## AlN, missing N atom complexed with a Mg dopant on an Al site, charge +1, spin 1/2, about Cs symmetry, nucleus: Al with 4 N at 1.87 to 1.92 Å, 2.98 Å from the atom with the most spin, mean of 2 alike
DD-PBE0 on HSE06 geometries results
²⁷Al quadrupolar coupling constant: -3.07 MHz
site spin magnetisation (Voronoi-cell integration): 0.003 electrons

## α-Al2O3 in R-3c, interstitial Rh, charge +2, spin 1/2, about Ci symmetry, nucleus: Al with 6 O at 1.80 to 2.10 Å, 2.86 Å from the atom with the most spin, mean of 2 alike
DFT-HSE06 results
²⁷Al quadrupolar coupling constant: 2.74 MHz
EFG asymmetry (Vxx − Vyy)/Vzz: 0.73
site spin magnetisation (Voronoi-cell integration): -0.002 electrons
integrated p spin density inside the atomic PAW sphere: -0.001 electrons